r2SCAN predicts that La2Re2Ga2C (space group C2/m) has a net magnetization of 0.00 μB/atom.
r2SCAN+rVV10 predicts that SC16 CuCl has a net magnetization of 0.00 μB/atom.
r2SCAN predicts that rhombohedral Mn$_2$Ni$_4$SnSb (space group R-3m) has a net magnetization of 1.09 μB/atom.
PBE predicts that cubic Pt$_6$Cu$_2$B (space group Fm-3m) has a net magnetization of 0.00 μB/atom.
PBE gives hexagonal SrHgSn (space group P6$_3$mc) a net magnetization of 0.00 μB/atom.
r2SCAN gives tetragonal MnCoSn$_4$ (space group P4/nbm) a net magnetization of 0.81 μB/atom.
PBE gives orthorhombic CaPtSn (space group Pnma) a net magnetization of 0.00 μB/atom.
PBE predicts that orthorhombic PbPdO$_2$ (space group Imma) has a net magnetization of 0.00 μB/atom.